[optB88-vdW//rev-vdW-DF2] Cl-precovered (10.3 atoms/nm²), Si-terminated C54-TiSi2(111) with adsorbed SiH3Cl, 1.36 nm² surface supercell (remark: the same calculation in rev-vdW-DF2 missed its lab check on clean surfaces; the surface itself rearranges; the layer rearranges into a lower form than its reference; the layer has a lower arrangement that the search missed; may include a further rebuilding of the surface): energy of adsorption (negative = exothermic) = -0.48 eV
[LC-ωPBE-D3(BJ)/SMD//B3LYP-D4] F⁻-induced Si–O bond scission in the SiO2 model cluster Si(OSiH3)2F-OSiH3 in water, with 3 extra explicit water molecules and 1 M etchant, via an associative route (remark: this method missed its lab check): Gibbs free energy barrier at 25 °C (largest rise from the reactants or any preceding minimum) = 81.4 kJ/mol, common logarithm of the transition-state theory (TST) rate per bond per second in 1 molar etchant at 25 °C = -1.5
[LDA] wz-Al0.75Sc0.25N with a cation-site B concentration of 8.33%, (0001) growth plane, -3% biaxial strain, disorder represented by a single quasi-random Al32Sc12B4N48 supercell (remark: the same calculation in r2SCAN+rVV10 missed its lab check): thickness-mode electromechanical coupling coefficient kt² = 9.1 %
[PBE0-D3(BJ)//ωB97X-D3(BJ)] electron-attachment-induced fragmentation of vapor-phase RuO2Br into RuOBr⁻ and neutral O (remark: not checked against measurements): minimum energy thermochemically required for the reaction at 0 K = 2.24 eV
[r²SCAN+rVV10] LaInO3 with the ilmenite structure, sp. gr. R-3, zero applied stress (remark: not checked against measurements; the ilmenite-type cell's phonons weren't tested): ⟨La–X⟩ bond length = 2.414 Å, effective coordination number (ECN) of lanthanum = 5.6, ⟨In–X⟩ bond length = 2.200 Å, effective coordination number (ECN) of indium = 5.9
[r²SCAN-D4//ωB97X-D3(BJ)] gas-phase dissociative electron attachment e⁻ + GeH3(OiPr) → GeH2(OiPr) + H⁻ (remark: not checked against measurements): minimum energy thermochemically required for the reaction at 0 K = 2.66 eV
[HSE06] interstitial H near the interface of SiO2 on Si(111), 2.5 Å into the Si from interface 2, bonded to 2 Si at charge +1, bonded to 1 Si at charge -1 (remark: one site in one model; a metastable level; this method missed its lab check): (0/-1) charge transition level above the a-SiO2 VBM = 4.26 eV, trap level (0/-1) below E_C of a-SiO2 = 3.21 eV
[optB88-vdW on rev-vdW-DF2 geometries] bare (101)-oriented anatase TiO2 substrate, ordered monolayer of the amine C4H11N (R-NH2 → RNH2*, R = butyl), surface density 5.17 molecules per nm², 2 in each cell (remark: this kind of calculation missed its lab check; such changes were mostly too negative): work function shift ΔΦ on coating (vacuum-level step, excluding band bending) = -2.92 eV
[PBE0-D3(BJ)//ωB97X-D3(BJ)] gas-phase dissociative electron attachment e⁻ + EtCpH → C7H9 (SMILES C[CH]C1=CC=CC1) + H⁻, parent molecule: 1-ethylcyclopentadiene (remark: not checked against measurements): minimum energy thermochemically required for the reaction at 0 K = 2.54 eV
[binary-encounter-Bethe (BEB) theory on Hartree-Fock orbitals with an ωB97M-V threshold] gaseous Ir(CO)(CNMe), name: carbonyl(methyl isocyanide)iridium (remark: not checked against measurements; Hartree-Fock's electronic state may differ from DFT's): maximum of the total ionization cross section σ_ion(E) for electron collisions = 15.3 Å², incident electron energy at maximum ionization cross section = 78 eV
[r²SCAN+rVV10] fully strained (unrelaxed in-plane) epitaxial Co layer on Mo(100) (remark: this method missed its lab check on wetting; the slab's magnetism may be an artefact): first-layer binding energy per atom with respect to isolated gas-phase atoms (positive if bound) = 5.20 eV, first-monolayer subsurface energy relative to the surface overlayer, per atom (negative if burial is favoured) = 0.76 eV
[HSE06 on r²SCAN+rVV10 geometries] Al0.83Sc0.17N in the flat-layer P6_3/mmc-type hexagonal structure (planarity imposed), 16.7% of cation sites occupied by Y, no applied stress, one SQS realization with cell contents Al32Sc8Y8N48 (remark: not checked against measurements): energy above the wurtzite phase = 143.8 meV per formula unit
[PW6B95-D3(BJ)//ωB97X-D3(BJ)] reactant complex of the gas-phase addition Ta((CH3)3CN)(N(CH3)2)3 + NH3 → Ta((CH3)3CNH)(N(CH3)2)3(NH2), singlet state (remark: not checked against measurements): enthalpy change from the free reactants at 298 K = -24.0 kJ/mol
[RPBE ΔSCF on r²SCAN+rVV10 geometries] bare (111)-oriented iridium surface, C atom (bonded to 3 H and C; one of 2 alike) of intact adsorbed iPrOH, at a coverage of 0.98/nm²: Fermi-referenced C 1s XPS binding energy calibrated to a single measured peak = 284.42 eV
[HSE06] H_i defect in amorphous Ga-Zn oxide, cation ratio Ga:Zn = 5:1, 6-site average, 1 Ga around the site (remark: a learned potential made the glass; probably too shallow; leaves out levels buried in the valence band): ε_occ(H) − E_CBM, q = -1 = -2.75 eV
[PBEsol] rock salt AlN with Lu on 41.7% of the cation sites, stress-free, one quasi-random Al28Lu20N48 cell (remark: the same calculation in HSE06 missed its lab check): theoretical band gap E_g (counting any defect levels) = 1.04 eV
[r2SCAN] amorphous Ga-Zn oxide (Ga:Zn = 1:2), H atom (neighbours Ga at 1.55 Å (which has 3 O); nearest O at 2.65 and 2.65 Å) at an O vacancy holding one H (charge +1; as H on metal; the missing O was bonded to 2 Ga and 1 Zn; nearest metals Ga at 1.7 Å, Zn at 2.9 Å, Ga at 3.0 Å, Zn at 3.4 Å and Zn at 3.4 Å) (remark: such values missed their lab check, which had only other elements; a learned potential made the glass): electric quadrupole coupling constant C_Q of the ²H nucleus = 0.076 MHz, electric-field-gradient (EFG) asymmetry η = 0.01
[r2SCAN] amorphous In-Ga-Zn oxide (In:Ga:Zn = 1:2:1), O atom (bonded to 1 In, 1 Ga and 1 Zn; 2.92 Å from the defect) at an O vacancy (charge 0; the missing O was bonded to 1 In, 2 Ga and 1 Zn; nearest metals In at 1.4 Å, Ga at 1.8 Å, Zn at 2.5 Å, Ga at 2.5 Å and Ga at 3.5 Å) (remark: not checked against measurements; a learned potential made the glass; with the core hole its sign may differ): O 1s XPS binding energy shift (initial-state approximation) referenced to the mean of all O sites in the defect-free film = -0.25 eV, initial-state contribution to the O 1s binding energy shift, referenced to the same atom with no defect present = 0.20 eV
[HSE06] t-HfO2, Si_O (remark: this charge state isn't settled): shortest Si–O bond length, q = +6 = 1.71 Å, silicon displacement from the lattice site in the +6 charge state = 2.51 Å, shortest Si–Hf bond length, q = -2 = 2.43 Å, silicon displacement from the lattice site in the -2 charge state = 0.61 Å
[r²SCAN+rVV10] single Cu adatom on Ir_1ML/Cu(111) (pseudomorphic) (remark: not checked against measurements; a lower route may have been missed; probably depends on the cell's size; the program warned about an electronic state; the added element's arrangement is assumed): adatom migration barrier for hopping in the most favorable direction = 0.335 eV
[r²SCAN+rVV10] CaSnO3 with the ilmenite structure, sp. gr. R-3, zero applied stress (remark: not checked against measurements; the ilmenite-type cell's phonons weren't tested): lattice constant along the shortest axis = 5.493 Å, length of the second-longest cell vector = 5.493 Å, maximum cell edge length, max(a, b, c) = 15.215 Å, V per formula unit = 66.26 Å³, largest atomic shift from an ideal position = 0.08 Å
[r²SCAN+rVV10] hydroxylated MgO(111), with 13.1 bridging OH per nm², band of the bend of OH bonded to three Mg (the lower in wavenumber of 2 such; 2 modes per cell) at the reacting site after the step O-H* + HfCl4 → O-HfCl3* + HCl, 0.9 nm² supercell (remark: not checked against measurements; the product may have lower forms; less sure, as it couples to atoms that were held): absolute IR intensity A per cell (E-field perpendicular to the surface) = 6.2 km/mol
[r2SCAN] amorphous In-Ga-Zn oxide (In:Ga:Zn = 4:2:3), In atom (bonded to 5 O; to 6 O without the defect; 2.79 Å from the defect) at interstitial H (charge +1; as a hydroxyl; nearest metals Ga at 2.4 Å, In at 2.7 Å, Ga at 2.8 Å, In at 2.8 Å and In at 2.8 Å) (remark: such values missed their lab check, which had only other elements; a learned potential made the glass): ¹¹⁵In NQCC (C_Q) = -308 MHz, electric-field-gradient (EFG) asymmetry η = 0.60
[PBE0-D3(BJ) on r²SCAN+rVV10 geometries] HfSiO4 glass, one Ne atom, at the minimum-energy site of one simulation cell, centre 3.21 Å from the closest atom of the guest-free glass, closest contact Ne···O = 3.21 Å (remark: not checked against measurements; a learned potential made the glass): E_sol (vs. free gas, < 0 if bound) = -0.11 eV
[a collision-limit estimate on PBE0-D3(BJ) with Lindemann falloff] gas-phase reaction Ir(EtCp)(chd) → Ir(chd) + EtCp, chd: 1,3-cyclohexadiene (remark: not checked against measurements): upper-limit log10 k (k in s⁻¹) at 300 °C with 100 Pa of N2 as bath gas = -25.8
[ωB97M-V/SMD//B3LYP-D4] aqueous cleavage of the Si-N bond of SiF2-NH in the ring SiF2NH(SiH2NH)2 (a cluster model of silicon nitride) by water, microsolvated by 3 additional waters, in pure water, associative channel (remark: this method missed its lab check; ωB97M-V's Si-N barriers are far below those from measured etch rates): Gibbs free energy barrier at 25 °C (largest rise from the reactants or any preceding minimum) = 56.7 kJ/mol, base-10 logarithm of the per-bond Eyring rate (s⁻¹) in neat water at 25 °C = 2.9
[HSE06] Si, N_i, most favourable atomic arrangement for each defect charge: (+1/0) charge transition level above the VBM at -1.5% hydrostatic volume change = 0.473 eV, (+1/0) charge transition level above the VBM at +1.5% hydrostatic volume change = 0.505 eV, defect level (+1/0) above E_v with -2% biaxial strain in the (001) plane, in the energetically preferred orientation = 0.349 eV, defect level (+1/0) above E_v with +2% biaxial strain in the (001) plane, in the energetically preferred orientation = 0.349 eV, ε(+1/0) − E_VBM for the lowest-energy orientation under [110] uniaxial stress at -1% strain = 0.413 eV, ε(+1/0) − E_VBM for the lowest-energy orientation under [110] uniaxial stress at +1% strain = 0.454 eV
[LDA] anatase TiO2 with 2 Er for Ti and 1 O vacancy in 8 formula units, lowest arrangement found, stress-free (remark: the same calculation in r2SCAN+rVV10 missed its lab check; the anatase cell is probably only metastable; the anatase cell is partly reconstructed; these methods wrongly put other TiO2 phases below rutile): energy with the rutile phase taken as zero = -74.7 meV per formula unit
[B2GP-PLYP-D3(BJ)//ωB97X-D3(BJ)] dissociative ionization of gaseous SiH2F into SiH2 + F⁺ + 2 e⁻ by electron impact (remark: not checked against measurements): minimum energy thermochemically required for the reaction at 0 K = 22.81 eV
[PBE0-D3(BJ)//ωB97X-D3(BJ)] gaseous Cr(OH)2, name: dihydroxochromium (remark: not checked against measurements): vertical ionization potential = 8.52 eV, adiabatic IE = 8.05 eV, vertical electron affinity = 0.32 eV, adiabatic electron affinity (AEA) = 0.90 eV, vertical photodetachment energy of the anion = 1.33 eV
[BEEF-vdW on rescaled rev-vdW-DF2 geometries] outward hopping of atomic H at the Ru(10-10) facet, H_sub → H_ads at 1.4 atoms nm⁻², minimum-energy sites, subsurface site taken within the first 2.15 Å: overall electronic energy barrier (w/o ZPVE) = 0.13 eV
[ωB97X-D3(BJ)] gaseous GaCl(OH)2⁻, doublet, anion of: chlorodihydroxogallium: Hirshfeld charge on Ga = 0.18 e, Hirshfeld charge on Cl = -0.43 e, algebraically smallest sum of Hirshfeld atomic charges over one hydroxo ligand = -0.38 e, max q_Hirshfeld(OH ligand) = -0.37 e, Ga Hirshfeld spin population = 0.73, Cl Hirshfeld spin population = 0.10